Calculated properties

Q: What does harmonic transition-state theory on r²SCAN+rVV10//rev-vdW-DF2 give for HCOOH* dissociation into HCO* and OH* on Cl-precovered Mo(110) (8.9 Cl/nm²) (1.12 nm² surface supercell) (remark: the same calculation in rev-vdW-DF2 missed its lab check on clean surfaces' barriers; the layer rearranges into a higher form than its reference, and a lower one may exist)?
A: The log10 of the forward rate constant in s⁻¹ (200 °C) is 2.9, the log10 of the forward rate constant in s⁻¹ (300 °C) is 4.1, the log10 of the forward rate constant in s⁻¹ (400 °C) is 4.9, the log10 of the backward rate constant in s⁻¹ (300 °C, per site at unit coverages) is -2.5 and the log10 of the reaction probability per collision from the gas (300 °C, if the layer doesn't block it) is -8.8.

Task: estimate the harmonic transition-state theory on optB88-vdW//rev-vdW-DF2 result for O elimination from cyclo[CH(O)CH₂CH₂CHCHCH₂CH₂CH]* on Ru(0001) to give cod* + O* (cod: 1,5-cyclooctadiene) (remark: the same calculation in rev-vdW-DF2 missed its lab check on barriers).
Answer: log10 of the forward rate constant in s⁻¹ (200 °C) 6.8, log10 of the forward rate constant in s⁻¹ (300 °C) 7.9, log10 of the forward rate constant in s⁻¹ (400 °C) 8.8 and log10 of the backward rate constant in s⁻¹ (300 °C, per site at unit coverages) -1.0